Simulation summary

According to RPBE//rev-vdW-DF2, the reaction BH3* → BH2* + H* on Ir(111) precovered with 1.9 hfac per nm² (1.61 nm² cell, hfac: hexafluoroacetylacetonate) (remark: no saddle was found on the path) has a peak energy of the proposed reaction pathway with respect to the adsorbed reactant of 0.23 eV and an energy at the proposed path's maximum minus that of the non-interacting adsorbed products of 0.17 eV. At the optB88-vdW//rev-vdW-DF2 level, the surface reaction AlCl3(ads) → AlCl2(ads) + Cl(ads) on Al/Rh-terminated RhAl(110) initially covered with PF3 at 3.0 per nm² (cell cross-section 1.01 nm^2) (remark: the same calculation in rev-vdW-DF2 missed its lab check on clean surfaces' barriers; the layer rearranges into a higher form than its reference, and a lower one may exist; no saddle was found on the path) shows a peak energy of the proposed reaction pathway with respect to the adsorbed reactant of 0.26 eV, a highest energy on the proposed pathway, relative to the vapour-phase reactant of -1.68 eV and an E_top − E_top(clean surface) for the proposed reaction path, both vs. gas phase of 0.24 eV. At the RPBE//rev-vdW-DF2 level, the surface reaction SiC(CH3)(NCH3)2(ads) → Me-amd(ads) + Si(ads) on Co(0001) (Me-amd: N,N'-dimethylacetamidinate) (remark: no saddle was found on the path; the top lies below the separated reactants or products) shows a peak energy of the proposed reaction pathway with respect to the adsorbed reactant of -0.01 eV. According to rev-vdW-DF2, Co(CO)3(NO)_ad → Co(CO)2(NO)_ad + CO_ad on Co-precovered CoSi2(111) (Si-term., 5.4 Co_ad/nm²) (cell cross-section 1.12 nm^2) (remark: this method missed its lab check on clean surfaces' barriers; an adsorbed state may be short-lived; it may split as it lands; no saddle was found on the path) has a peak energy of the proposed reaction pathway with respect to the adsorbed reactant of 0.04 eV. According to rev-vdW-DF2, the reaction Ru(acac)2(CO)2* → Ru(acac)2(CO)* + CO* on Ru(10-15) (acac: acetylacetonate) (remark: this method missed its lab check; no saddle, as the path falls straight to the products) has a peak energy of the proposed reaction pathway with respect to the adsorbed reactant of 0.04 eV and a highest energy on the proposed pathway, relative to the vapour-phase reactant of -3.58 eV.